{"compound": "Au1 La2 O2", "space_group": "I4/mmm", "method": "r2SCAN", "average Bader volume of La [Å³]": 20.4, "average Bader volume of Au [Å³]": 37.8, "average Bader volume of O [Å³]": 13.7}